First-principles data

We ran PBEsol+DMFT on CoInSb in F-43m and found that its largest lasting moment of a d shell in the paramagnet is 0.172 μB, its largest instantaneous moment of a d shell is 1.347 μB and its mass enhancement of the quasiparticles is 1.331.
We ran PBEsol+DMFT on Pt3Ni2Au in P4/mmm, no. 123 and found that its largest lasting moment of a d shell in the paramagnet is 0.355 μB, its largest instantaneous moment of a d shell is 1.062 μB and its mass enhancement of the quasiparticles is 1.532.
We ran PBEsol+DMFT on Zr2Hf3TiO2 in Imm2, no. 44 and found that its largest lasting moment of a d shell in the paramagnet is 0.122 μB, its largest instantaneous moment of a d shell is 1.585 μB and its mass enhancement of the quasiparticles is 1.044.
We ran PBEsol+DMFT on CaCdCu4O6 in Pmm2, no. 25 (-1.5% biaxial strain in the (100) plane) and found that its largest lasting moment of a d shell in the paramagnet is 0.834 μB and its largest instantaneous moment of a d shell is 0.935 μB.
When VW3N4 in Amm2, no. 38 is calculated with PBEsol+DMFT, the largest lasting moment of a d shell in the paramagnet is 0.233 μB, the largest instantaneous moment of a d shell is 1.751 μB and the mass enhancement of the quasiparticles is 1.124.
We ran PBEsol+DMFT on ZrTaV2Ge2 in P4mm, no. 99 and found that its largest lasting moment of a d shell in the paramagnet is 0.131 μB, its largest instantaneous moment of a d shell is 1.825 μB and its mass enhancement of the quasiparticles is 1.133.
When Cr3Co6InGa2 in Immm is calculated with PBEsol+DMFT, the largest lasting moment of a d shell in the paramagnet is 2.725 μB and the largest instantaneous moment of a d shell is 3.171 μB.
When fct FePt (+1% uniaxial strain along [100]) is calculated with PBEsol+DMFT, the largest lasting moment of a d shell in the paramagnet is 2.689 μB and the largest instantaneous moment of a d shell is 2.886 μB.